DFT-HSE06 run on tetragonal InGa₄P₂As₃(100) (space group I4̄m2, No. 119), slab thickness = 8.0 Å finished: ionization energy = 5.47 eV
DFT-HSE06 run on FePt₂Au, slab model of the (112̄0) surface, around 8 angstroms thick, outermost gold swapped out for copper finished: magnetic moment = 1.02 μB per atom
WC run on trigonal Al₄PAs₃(112̄0) (space group P3m1, No. 156), slab thickness = 4.0 Å finished: electron affinity = 3.75 eV
DFT-HSE06 run on orthorhombic Mn₂IrO₄ (space group Cmmm, No. 65) finished: calculated band gap = 0.00 eV
r2SCAN+D3(BJ) run on trigonal GaTeSiAs (space group P3m1, No. 156), 2D sheet, 3 monolayers (remark: doubtful) finished: electron affinity = 4.80 eV
DFT-HSE06 run on tetragonal Sc₂Pd₂Sn (space group P4/mbm, No. 127), Pb_Sn, on 1 of 6 sublattice sites finished: substitution energy = 0.50 eV
DFT-PBEsol run on cubic NaSrAs (space group F4̄3m, No. 216), neutral V_Na, calculated in a cell of 24 atoms finished: net spin moment of the cell = 1 μB, largest spin moment on one atom = 0.144 μB
DFT-r2SCAN run on cubic TiRh₃ (space group Pm3̄m, No. 221), Cu_Rh, with 4.17% copper finished: lattice constant a = 3.816 Å, mean distance from the doped site to its 12 nearest neighbours = 2.695 Å, change in volume per atom = -0.379 %
DFT-r2SCAN run on rhombohedral Cd₄HgS₂Se₃(112̄0) (space group R3m, No. 160), slab thickness = 4.2 Å finished: mean distance to the nearest neighbour = 2.517 Å, distance between the film's outermost nuclei = 2.768 Å, shortest distance between two atoms = 2.466 Å
HSE06@PBE run on trigonal SnPtS₄ (space group P3m1, No. 156) finished: calculated widest gap near the Fermi level = 1.358 eV, calculated gap between filled and empty levels = 1.358 eV
DFT-r2SCAN run on Pd₂Ga₂Al, slab model of the (101̄0) surface, ≈11-Å-thick layer, indices in the ordered crystal's lattice basis finished: calculated band gap = 0.00 eV
vdW-DF run on cubic TaFeRhZn(110) (space group F4̄3m, No. 216), slab thickness = 10.6 Å finished: magnetic moment = 0.15 μB per atom
DFT-r2SCAN run on orthorhombic TaPt (space group Cmcm, No. 63) finished: volume = 16.6 Å³ per atom
DFT-PBEsol run on tetragonal MgC₂ (space group P4₂/mnm, No. 136), Cd_Mg, on 1 of 16 sublattice sites finished: calculated widest gap near the Fermi level = 2.080 eV, calculated gap between filled and empty levels = 2.080 eV
DFT-r2SCAN run on LiCaAs, slab model of the (001) surface, around 8 angstroms thick, outermost calcium swapped out for strontium finished: electron affinity = 1.49 eV
HSE12 run on tetragonal TiSiO₄(100) (space group P4̄2₁m, No. 113), slab thickness = 8.7 Å finished: ionization energy = 9.20 eV
MS-B86bl run on CoCu4, (0001) film, about 10 Å thick ({111} on the underlying cubic axes), with Ru for the outermost Cu finished: density of states within about 0.2 eV of the Fermi level = 1.025 states/eV per atom, spin polarisation near the Fermi level = -13.81 %, largest spin moment on one atom = 1.817 μB
mTASK run on cubic Tl₂CdMnF₆ (space group Fm3̄m, No. 225) finished: largest spin moment on one atom = 4.725 μB
DFT-r2SCAN run on Cu3Au-type MnPt₃, Ge_Pt, on 1 of 24 sublattice sites finished: substitution energy = -0.44 eV
DFT-PBEsol run on orthorhombic Ti₄FeNi (space group Cmmm, No. 65) finished: volume = 13.9 Å³ per atom
DFT (LDA) run on cubic Mg₄Bi₃ (space group I4̄3d, No. 220), neutral Cᵢ, calculated in a cell of 28 atoms finished: density of states within about 0.4 eV of the Fermi level = 0.290 states/eV per atom
DFT-r2SCAN run on rock-salt NbC (space group Fm3̄m, No. 225), P_C, on 1 of 27 sublattice sites (remark: doubtful) finished: substitution energy = 1.40 eV
DFT-r2SCAN run on Co3PdNi2 (space group P-6m2), neutral Co vacancy (next to 6 Co, 3 Ni and 3 Pd), 54-atom cell (remark: doubtful) finished: net spin moment of the cell = 66.58 μB
DFT-HSE06 run on monoclinic Ga₅P₃As₂(010) (space group Cm, No. 8), slab thickness = 5.9 Å finished: electron affinity = 4.71 eV
DFT-HSE06 run on rhombohedral NbNi₃(0001) (space group R3̄m, No. 166), slab thickness = 12.8 Å finished: calculated band gap = 0.00 eV
PET-MAD-S 1.6 (machine-learned potential) run on zinc-blende BePo(110), slab thickness = 8.2 Å finished: surface energy = 0.41 J/m²
optB88-vdW run on tetragonal SrCo₂Ga₂(100) (space group P4/nmm, No. 129), slab thickness = 4.2 Å finished: work function = 2.39 eV
HISS run on Mg2CdS2Se (space group Cmc21), (100) surface, 6.2 Å film finished: electron affinity = 2.95 eV
DFT-PBEsol run on cubic AgSnBi (space group F4̄3m, No. 216) finished: density of states within about 0.4 eV of the Fermi level = 0.381 states/eV per atom
r2SCAN+SOC run on tetragonal Mg₂Sc₂Pd₃Pt₉ (space group I4/mmm, No. 139) (remark: doubtful: it includes the strain energy of another functional's geometry) finished: formation energy = -0.80 eV per atom
r2SCANh run on Ni₂SiO₄ spinel, S_O, on 1 of 16 sublattice sites finished: calculated widest gap near the Fermi level = 2.723 eV, calculated gap between filled and empty levels = 2.723 eV, net spin moment of the cell = 16 μB, largest spin moment on one atom = 1.741 μB
HISS run on tetragonal YZrZn₂(110) (space group P4/mmm, No. 123), slab thickness = 4.8 Å finished: calculated band gap = 0.00 eV